Simulation summary

We ran r²SCAN on an added helium atom in amorphous Ti₃₅Si₂₂N₄₃ (mean over cells, migration-limiting transition state of the easiest endless route) (remark: a learned potential made the glass) and found that its distance from He to the nearest host atom is 1.96 angstrom and its number of nearest neighbours of He is 4.7.